DFT results

orthorhombic Sr2Sn(100) with a rhombohedral strontium cyanamide (01-12) overlayer
functional: r2SCAN+rVV10 with HSE06 band edges
valence offset (film less substrate): -3.42 eV
conduction offset (film less substrate): 0.456 eV

monoclinic arsenic triselenide (010) with a cubic strontium sulfide (100) overlayer
functional: r2SCAN+rVV10 with HSE06 band edges
valence offset (film less substrate): 0.199 eV
conduction offset (film less substrate): 1.65 eV

In0.125Al0.4375Ga0.4375As/indium phosphide heterojunction grown on InP(001)
functional: HSE06+SOC
electron barrier from the first layer into the second: -0.270 eV
hole barrier from the first layer into the second: 0.356 eV
computed first layer's gap: 1.30 eV
computed second layer's gap: 1.38 eV

aluminum oxychloride/WTeSe van der Waals heterostructure
functional: r2SCAN+rVV10 with HSE06 band edges
remark: this method failed a lab check: barrier for holes
hole barrier from the lower sheet into the upper: 3.51 eV

Pmn21 Cu2MgSiSe4(110) on Fm-3m ZrO2(111)
functional: r2SCAN+rVV10
work of separation: 0.556 J/m²
shortest distance across: 1.93 Å
interface dipole: 0.493 eV

fcc gold(111)/tetragonal copper aluminum disulfide (110) interface, fit 2
functional: r2SCAN+rVV10 with HSE06 band edges
remark: this method failed a lab check: a barrier's change between two metals on one substrate
electron barrier: 2.03 eV
hole barrier: 1.11 eV

orthorhombic nickel monosilicide (111)/tin selenide (100) (Pnma) interface
functional: r2SCAN+rVV10 with HSE06 band edges
remark: this method failed a lab check: a barrier's change between two metals on one substrate
electron barrier: 0.228 eV
hole barrier: 0.755 eV

fcc nickel(111)/cubic FeNi3(111)
functional: r2SCAN+rVV10
work of separation: 5.02 J/m²
shortest distance across: 2.45 Å
contact potential: -0.236 eV